At the harmonic transition-state theory on optB88-vdW//rev-vdW-DF2 level, Si2H6* → SiH3SiH2* + H* over Si-terminated CoSi2(111) in the presence of 3.6 CO per nm² (A = 1.12 nm²) (remark: the same calculation in rev-vdW-DF2 missed its lab check on clean surfaces' barriers; an adsorbed state may be short-lived) shows a log10 k_b (s⁻¹ per site, unit coverages) at 300 °C of 3.8.
At the harmonic transition-state theory on r²SCAN+rVV10//rev-vdW-DF2 level, the formation of 2 H* from surface-bound H2 on the (211) facet of Ir with 2.2 Cp rings per nm² already adsorbed (A = 1.82 nm²) (remark: the same calculation in rev-vdW-DF2 missed its lab check on clean surfaces' barriers; the saddle is mainly another motion than the bond's breaking) shows a log10 k_b (s⁻¹ per site, unit coverages) at 300 °C of 2.0.
At the harmonic transition-state theory on optB88-vdW//rev-vdW-DF2 level, the reaction MoCp2* + H* → Mo(Cp)* + CpH* on Si-terminated hexagonal MoSi2(10-11) (remark: the same calculation in rev-vdW-DF2 missed its lab check on barriers; the path may rise further; only an estimate, as no saddle converged) shows a log10 k_b (s⁻¹ per site, unit coverages) at 300 °C of -1.8.
According to harmonic transition-state theory on r²SCAN+rVV10//rev-vdW-DF2, AlH(CH3)2I(ads) → AlH(CH3)I(ads) + CH3(ads) on Al/Cu-terminated θ CuAl2(101) (remark: the same calculation in rev-vdW-DF2 missed its lab check on barriers; the surface itself rearranges; the barrier may be far too high, as the path may not begin at the reactant's lowest pose) has a log10 k_b (s⁻¹ per site, unit coverages) at 300 °C of 3.8.
At the harmonic transition-state theory on r²SCAN+rVV10//rev-vdW-DF2 level, the reaction SiH3Cl* → SiH3* + Cl* on Ru/Si-terminated CsCl-type RuSi(110) precovered with 2.1 tmm per nm² (0.97 nm² cell, tmm: trimethylenemethane) (remark: the same calculation in rev-vdW-DF2 missed its lab check on clean surfaces' barriers; the barrier may be too high, as the path starts above the reactants' lowest state; the path may rise further; only an estimate, as no saddle converged) shows a log10 k_b (s⁻¹ per site, unit coverages) at 300 °C of 5.6 and a log10 of the reactive uptake coefficient at 300 °C, excluding site blocking by the layer of 0.0.
At the harmonic transition-state theory on rev-vdW-DF2 level, the reaction Al(CH3)3* → Al(CH3)2* + CH3* on Al/Ni-terminated NiAl(110) precovered with 1.2 iPr-amd per nm² (1.64 nm² cell, iPr-amd: N,N'-diisopropylacetamidinate) (remark: this method missed its lab check on clean surfaces' barriers; the saddle has no imaginary mode on a rigid slab) shows a log10 k_b (s⁻¹ per site, unit coverages) at 300 °C of 8.3.
At the harmonic transition-state theory on RPBE//rev-vdW-DF2 level, the reaction Zn(C2H5)Cl* → Zn(C2H5)* + Cl* on Co(0001) (remark: no saddle, as the path falls straight to the products; a reactant or product has no intact minimum) shows a log10 k_b (s⁻¹ per site, unit coverages) at 300 °C of 0.9.
At the harmonic transition-state theory on rev-vdW-DF2 level, the reaction Ni(PF3)* → Ni* + PF3* on Al-terminated Ni2Al3(10-11) (remark: this method missed its lab check on barriers; an adsorbate has partly split; the barrier may be too low, as DFT didn't follow the whole path; an earlier saddle may be higher) shows a log10 k_b (s⁻¹ per site, unit coverages) at 300 °C of 2.7.
At the harmonic transition-state theory on optB88-vdW//rev-vdW-DF2 level, Si2H6* + F* → SiH3SiH2* + HF* over Mo(321) at an F precoverage of 10.8 per nm² (A = 1.11 nm²) (remark: the same calculation in rev-vdW-DF2 missed its lab check on clean surfaces' barriers; an adsorbed state may be short-lived; the barrier may be far too high, as the path may not begin at the reactant's lowest pose) shows a log10 k_b (s⁻¹ per site, unit coverages) at 300 °C of 1.1.
According to harmonic transition-state theory on rev-vdW-DF2, the reaction Al(hfac)(CH3)2* → Al(hfac)(CH3)* + CH3* on Rh(111) (hfac: hexafluoroacetylacetonate) (remark: this method missed its lab check on barriers) has a log10 k_b (s⁻¹ per site, unit coverages) at 300 °C of 7.6.
At the harmonic transition-state theory on RPBE//rev-vdW-DF2 level, the reaction Ru(CH2CHCHCH2)(PhEt)* → Ru(CH2CHCHCH2)* + PhEt* on Ru(10-11) (PhEt: ethylbenzene) shows a log10 k_b (s⁻¹ per site, unit coverages) at 300 °C of 6.8.
According to harmonic transition-state theory on rev-vdW-DF2, the Cl-elimination step cyclo[CH(SiCl2)CHCHCHCH]* → cyclo[CH(SiCl)CHCHCHCH]* + Cl* on a Ti5Si3(0001) slab with Si/Ti termination (remark: this method missed its lab check on barriers; the program warned about an electronic state; the path may rise further; only an estimate, as no saddle converged) has a log10 k_b (s⁻¹ per site, unit coverages) at 300 °C of 4.0.
According to harmonic transition-state theory on RPBE//rev-vdW-DF2, SiH4* + I* → SiH3* + HI* on Si-terminated NbSi2(10-12) with an I precoverage of 5.2 per nm² (A = 1.53 nm²) (remark: the layer rearranges into a higher form than its reference, and a lower one may exist; an adsorbed state may be short-lived; the barrier may be too high, as the path starts above the reactants' lowest state) has a log10 k_b (s⁻¹ per site, unit coverages) at 300 °C of -4.1.
According to harmonic transition-state theory on RPBE//rev-vdW-DF2, the reaction SiH3Cl* → SiH3* + Cl* on Co/Si-terminated CoSi(100) precovered with 0.6 iPr-dad per nm² (1.56 nm² cell, iPr-dad: 1,4-diisopropyl-1,4-diazabutadiene) has a log10 k_b (s⁻¹ per site, unit coverages) at 300 °C of 7.4 and a log10 of the reactive uptake coefficient at 300 °C, excluding site blocking by the layer of -1.8.
At the harmonic transition-state theory on optB88-vdW//rev-vdW-DF2 level, the step in which adsorbed Al(C2H5)3F and adsorbed RuF4 react to give adsorbed Al(C2H5)2F and adsorbed Ru(C2H5)F4 on Al/Ru-terminated RuAl(110) (remark: the same calculation in rev-vdW-DF2 missed its lab check on barriers; the barrier may be far too high, as the path may not begin at the reactant's lowest pose; the path's real top is probably higher; only an estimate, as no saddle converged; further bonds break past the saddle) shows a log10 k_b (s⁻¹ per site, unit coverages) at 300 °C of -5.8.
According to harmonic transition-state theory on optB88-vdW//rev-vdW-DF2, the reaction TaHCp2* → TaH(Cp)* + (Cp)* on N-terminated ε-TaN(10-11) (remark: the same calculation in rev-vdW-DF2 missed its lab check on barriers) has a log10 k_b (s⁻¹ per site, unit coverages) at 300 °C of 2.5.